## gaseous NMe3, name: trimethylamine
r²SCAN-D4//ωB97X-D3(BJ) results
adiabatic ionization energy (AIE): 7.46 eV

## Ta at the Σ3 (112)[1-10] symmetric tilt grain boundary of bcc Mo, one solute per 0.73 nm² of boundary area
DFT-PBEsol results
remark: only its sign in r2SCAN was checked against measurements
ΔW_sep per solute atom (Rice-Wang), as-cleaved solute site, negative for embrittlement: 0.12 eV

## gas-phase bond fission of SiCl3(OSiH3) yielding SiCl2(OSiH3) + Cl
PBE0-D3(BJ)//ωB97X-D3(BJ) results
remark: not checked against measurements
bond strength (BDE, 0 K): 4.70 eV

## layered hexagonal (held flat) Ga0.75Sc0.25N with Y on 2.08% of the cation sites, stress-free, one quasi-random Ga35Sc12YN48 cell
DFT-r2SCAN results
remark: not checked against measurements
lattice constant a: 3.433 Å
c: 4.601 Å

## amorphous HfO2 with 6.7 OH per 100 Å² of surface, reaction O-H* + HfCl4 → O-HfCl3* + HCl at a full inhibitor layer of 2,2,6,6-tetramethyl-3,5-heptanedione (enol) (bound by Hthd + OH* → C11H19O2* + H2O; 1.7 per nm²), less one molecule per cell,, A = 1.19 nm² per cell
r²SCAN+rVV10 results
remark: not checked against measurements; an unconfirmed saddle; one patch of a glass that a learned potential made
energy of the transition state with respect to the separated reactants: -1.90 eV
surface reaction barrier starting from the adsorbed state: 0.77 eV
TS energy on the inhibited surface relative to that on the uninhibited surface, each at its best site: -0.25 eV

## α-Al2O3 (space group R-3c), Zn on Al's site, charge +1, spin 1, about C3 symmetry, nucleus: Zn with 6 O at 1.93 to 2.08 Å, part of the defect, 2.08 Å from the atom with the most spin
DFT-HSE06 results
remark: the isotropic part lacks core polarization
a_iso(⁶⁷Zn): -66.7 MHz
⁶⁷Zn anisotropic hyperfine constant b (A∥ = a + 2b): -0.41 MHz

## t-ZrO2 (space group P42/nmc) with uncompensated vacancies on 3.12% of the O sublattice, in-plane lattice fixed to that of the (001)-oriented polar phase under 0% biaxial strain, own lowest-energy orientation, Zr32O62 supercell
DFT-PBEsol results
remark: not checked against measurements
shortest pseudocubic lattice parameter: 5.052 Å
middle pseudocubic lattice parameter: 5.055 Å
length of the longest pseudocubic cell edge: 5.254 Å

## clean Si(001)-2×1, band of the antisymmetric deformation of SiH3 bonded to C (mixed with the umbrella of SiH3 bonded to C; 2 modes per cell) at the reacting site after the step SiH4(g) → SiH3* + H* (at the two atoms of one dimer (bare Si and bare C)), 2.4 nm² cell
r²SCAN+rVV10 results
remark: not checked against measurements; this method's intensities are noisy on Si and Ge, and weak ones by twofold or more; the structure has an imaginary mode, so may not be a minimum; the product may have lower forms
IR intensity per cell from the dynamic dipole normal to the surface: 38 km/mol

## amorphous InGaZnO4 of low density (5.24 g/cm³), Zn atom (bonded to 4 O at 1.90 to 2.13 Å), defect-free, quenched sample 5
LAK on r²SCAN geometries results
remark: such values missed their lab check; a learned potential made the glass
zinc-67 quadrupolar coupling C_Q: -20.7 MHz

## monoclinic zirconia (space group P21/c), C interstitial defect (C_{i}), charge +3, spin 1/2, about C1 symmetry, nucleus: C with 3 O at 1.35 to 1.39 Å and 3 Zr at 2.65 to 2.76 Å, part of the defect and with the most spin
DFT-HSE06 results
remark: this charge is never the stable one
¹³C hyperfine A-tensor eigenvalue closest to zero: 377 MHz
principal ¹³C hyperfine coupling constant of intermediate magnitude: 378 MHz
largest-magnitude principal value of the ¹³C hyperfine tensor: 563 MHz
core contribution to A_iso(¹³C): -60.8 MHz

## Si–N bond cleavage in the silicon nitride cluster model Si(NH2)2(OH)-NHSiH3 by HF with H3PO4 in aqueous solution, 3 extra explicit H2O, [preassociated etchant] = 1 M, associative mechanism
ωB97M-V/C-PCM//B3LYP-D4 results
remark: this method missed its lab check; the vibrations don't confirm a saddle
ΔG‡(TS1) vs. separated reactants (Si–F formation, 25 °C): 34.5 kJ mol⁻¹

## tetragonal C3 La2 Ni5 (space group P4/mbm), r2SCAN lattice parameters and atomic positions
r²SCAN + spin-orbit coupling + Boltzmann transport with a constant mean free path results
remark: not checked against measurements
three-axis average of the transverse orbital MR at a field-mean free path product of 100 T nm: 3.9 %
three-axis average of the transverse orbital MR at a field-mean free path product of 1000 T nm: 110 %
orbital LMR at B × MFP = 100 T nm (mean of three axes): 1.3 %
orbital LMR at B × MFP = 1000 T nm (mean of three axes): 15 %

## free-standing (001)-cut slab of Pbca TiO2 (brookite) containing 6 layers of metal atoms, each surface loses 2 O per 50 Å² cell and gains 2 F per O lost, hkl referred to a 9.2 × 5.4 × 5.1 Å cell
r²SCAN+rVV10 results
remark: the same calculation in HSE06 missed its lab check; the k-mesh can miss a band edge
ionization energy from the bulk VBM at the surface with the higher vacuum level: 8.23 eV
IE from the bulk valence band edge (lower-E_vac face): 7.97 eV

## α-cristobalite SiO2(101) with 4.9 single silanols per nm², etch step (*O)3Si(OCH3) + HF(g) + H2O(g) → (*O)3SiF + CH3OH(g) + H2O(g) (HF replacing OCH3, with H2O as the proton's relay), 1.63 nm² cell
transition-state theory on HSE06-D3(BJ)//r²SCAN+rVV10 results
remark: r2SCAN+rVV10 missed its lab check on barriers
log10 of the elementary-step rate constant in s⁻¹ from the adsorbed state at T = 25 °C: -11.8
log10 of the elementary-step rate constant in s⁻¹ from the adsorbed state at T = 250 °C: -2.2
log10 of the elementary-step rate constant in s⁻¹ from the adsorbed state at T = 600 °C: 2.9

## otherwise H-terminated Ge(001)-(2×1), reaction Ga(CH3)3(g) → Ga(CH3)2* + CH3* (dissociative adsorption) at the two atoms of one dimer (bare Ge and bare Ge), A = 2.56 nm² per surface cell
r²SCAN+rVV10 results
change in the pre-reaction adsorption energy on including ZPE: 0.04 eV
zero-point correction to ΔE_rxn, from the separated reactants to the product: 0.07 eV

## amorphous Si3N4 with 4.3 NH2 and 4.3 NH per nm², reaction [C2H3O2]* + RuCp2 → C5H5* + [C2H3O2]Ru(C5H5) (RuCp2 = bis(cyclopentadienyl)ruthenium) at a full inhibitor layer of acetic acid (bound by AcOH + NH2* → C2H3O2* + NH3; 4.3 per nm²), 1.16 nm² cell, gas at 10 Pa
transition-state theory on ωB97M-V//r²SCAN+rVV10 results
remark: not checked against measurements; from a constrained structure, not a true saddle; its edge-sharing tetrahedra may be unusually reactive; one patch of a glass that a learned potential made; the slab has a lower form; with estimated vibrations
log10 of the rate constant from the adsorbed state in s⁻¹ at 250 °C: -34.8

## bixbyite In2O3 (space group Ia-3), Mg on In's site, C2-symmetric In site, charge +1, no free-carrier scattering, 1e20 defects/cm³
PBEsol (partly with r²SCAN force constants) + T-matrix and Boltzmann transport results
remark: the same calculation in r2SCAN missed its lab check on dopants that give free carriers; the defect's scattering is probably a little low
average phonon-defect scattering rate at 0.5 THz due to force-constant changes only: 0.057 ns⁻¹
average phonon-defect scattering rate at 1 THz due to force-constant changes only: 0.91 ns⁻¹
average phonon-defect scattering rate at 1.5 THz due to force-constant changes only: 5.1 ns⁻¹
average phonon-defect scattering rate at 2 THz due to force-constant changes only: 21 ns⁻¹
average phonon-defect scattering rate at 3 THz due to force-constant changes only: 66 ns⁻¹
average phonon-defect scattering rate at 4 THz due to force-constant changes only: 70 ns⁻¹

## single Pt adatom on a pseudomorphic Pt overlayer one atomic layer thick on Ru(0001)
DFT-PBEsol results
remark: not checked against measurements; the added element's arrangement is assumed
adatom migration barrier for hopping in the most favorable direction: 0.182 eV

## gaseous GeMe(NH2), name: amido(methyl)germanium
binary-encounter-Bethe (BEB) theory on Hartree-Fock orbitals with an ωB97M-V threshold results
remark: not checked against measurements
peak electron-impact TICS: 9.34 Å²
electron energy E_max at peak ionization cross section: 66 eV

## zinc-blende ZnS(110), with one H2S for each top Zn, a third of them split into SH and H, Hf atom (in Cl3Hf; bonded to 3 Cl, and to 3 S of the surface) of the adsorbed product of the step S-H* + HfCl4 → S-HfCl3* + HCl, adsorbed at a surface density of 0.82 × 10¹⁴ per cm²
HSE06 ΔSCF on r²SCAN+rVV10 geometries results
remark: its lab check passed, but had no case like this; the surface is metastable, as it has a lower form; its calibration, in a metal, may not carry over; the product may have lower forms; less sure, as electrons probably drifted into a level that the hole pulls down; less sure for a transition metal in a compound
binding energy E_b of the hafnium 4f7/2 level with respect to the vacuum level of the surface without adsorbates (calibrated to one measured line): 21.93 eV

## Ce-substituted HfO2 (monoclinic, P21/c) with a Ce cation fraction of 6.25%, coherent with the (001) plane of the polar phase at 0% biaxial strain, in its own most stable orientation, one SQS supercell (Hf30Ce2O64)
DFT-PBEsol results
remark: not checked against measurements
energy difference from the polar Pca2_1 film, E − E_film(Pca2_1): -38.9 meV per formula unit

## freestanding Hf0.5Zr0.5O2 membrane with (111) faces and 3 cation layers, derived from the polar oIII polymorph (Pca2_1), P ∥ c, alt. Hf/Zr planes, F⁻ ads. on (+) face, O swapped for F on (−) face, 1 each per 45 Å²
LDA on r²SCAN+rVV10 geometries results
remark: not checked against measurements
surface formation energy (mean of both faces, relative to the crystal and free HF and H2O at 0 K): 1.00 J m⁻²
relative energy (references: monoclinic P21/c bulk, free HF and free H2O, 0 K): 516.4 meV per cation
energy of the parent bulk crystal relative to the bulk monoclinic (P21/c) phase: 43.3 meV per cation
ΔE_rxn per surface charge pair for bare slab + HF → modified slab + H2O: -2.915 eV
electron potential energy in vacuum outside the positive polar surface minus that outside the negative one: 0.33 eV

## amorphous AlF3, reaction Al(acac)2* + F* + Hacac(g) → Al(acac)3* + HF(g) at a top Al atom (originally bonded to 5 F), 1.39 nm² cell
RPBE//r²SCAN+rVV10 results
remark: not checked against measurements; a state may be metastable; crowded by its periodic images; one site of one small amorphous model
reaction energy of the ligand uptake step: 1.68 eV

## zincblende aluminum phosphide, O interstitial defect (O_{i}), q = -2, n_def = 1 × 10²⁰ cm⁻³, no scattering by free carriers
r²SCAN + T-matrix and Boltzmann transport results
remark: this method missed its lab check on dopants that give free carriers; the defect's scattering is probably a little low
k_L (T = 200 K): 70.4 W/mK
k_L (T = 400 K): 38.9 W/mK
k_L (T = 600 K): 27.9 W/mK